Calculated properties

[a collision-limit estimate on ωB97M(2)//PBE0-D3(BJ)] gas-phase reaction [GaMeCl2]2 → 2 GaMeCl2 (remark: not checked against measurements): log10 of an upper bound on the high-pressure rate constant in s⁻¹ (200 °C) = 8.0, log10 of an upper bound on the high-pressure rate constant in s⁻¹ (300 °C) = 9.9, log10 of an upper bound on the high-pressure rate constant in s⁻¹ (400 °C) = 11.3